DFT results

- CaZr(PO4)2 (Pnma): DFT (r2SCAN) average QTAIM atomic volume of Ca 12.5 Å^3, average QTAIM atomic volume of Zr 9.9 Å^3, average QTAIM atomic volume of P 2.7 Å^3, average QTAIM atomic volume of O 15.7 Å^3
- Cs2AgPdCl5 (P4/mmm): r2SCAN+rVV10 shifted to the HSE06 gap long-wavelength index of refraction 2.06, electronic contribution to the dielectric constant 4.23, n at 589 nm 2.44, birefringence in the long-wavelength limit 0.340, refractive-index anisotropy at 589 nm 0.755, lowest photon energy with direct absorption coefficient α_dir ≥ 1 μm⁻¹ 2.18 eV
- Ni2SnTe3 (P-3m1): r2SCAN+rVV10 Fermi-level density of states g(EF) in the presence of SOC 0.60 per eV per atom
- InNbO4 (C2/m): DFT (r2SCAN) number of 2p electrons per oxygen atom in filled states 4.9, occupied O 2p band centre relative to the VBM -2.07 eV
- Cu3TiTe2S2 (Cmm2): DFT (r2SCAN) Vzz at the S nucleus -6.64 ×10²¹ V/m², (Vxx − Vyy)/Vzz at the S site 0.48, modulus of the sulfur nuclear quadrupole coupling e²Qq/h 11.1 MHz, highest S NQR frequency 5.78 MHz
- TiPtZnAl (F-43m): DFT (r2SCAN) 3d-projected local density of states at the Fermi level per eV per titanium atom 1.05, 5d-projected local density of states at the Fermi level per eV per platinum atom 0.28, 3d-projected local density of states at the Fermi level per eV per zinc atom 0.008, 3p-projected local density of states at the Fermi level per eV per aluminum atom 0.20
- Sr2Cu4GeSb3 (P-4m2): DFT (r2SCAN) avg. Bader charge (Sr) 1.41 e, avg. Bader charge (Cu) -0.14 e, avg. Bader charge (Ge) -0.33 e, avg. Bader charge (Sb) -0.64 e
- YRh2IrGa4 (R-3m): DFT (r2SCAN) atomic volume 16.4 Å³ per atom
- chalcopyrite CdSnAs2: HSE06 + spin-orbit coupling CBM effective mass 0.03 mₑ; vs observed: electron mass 0.015 m_e (chalcopyrite, 300 K)
- BaTa2O6 (Pbam): DFT (r2SCAN) average QTAIM atomic volume of Ba 23.1 Å^3, average QTAIM atomic volume of Ta 9.2 Å^3, average QTAIM atomic volume of O 13.9 Å^3
- LaYPt2 (Amm2): DFT (r2SCAN) imaginary part of the dielectric constant due to interband transitions at 0.5 eV 60, imaginary part of the dielectric constant due to interband transitions at 0.75 eV 38, imaginary part of the dielectric constant due to interband transitions at 1 eV 20, imaginary part of the dielectric constant due to interband transitions at 1.25 eV 13, imaginary part of the dielectric constant due to interband transitions at 1.5 eV 10, imaginary part of the dielectric constant due to interband transitions at 2 eV 11
- CrZnAl2 (I-4m2): DFT (r2SCAN) avg. Bader charge (Cr) 0.00 e, avg. Bader charge (Zn) -0.81 e, avg. Bader charge (Al) 0.40 e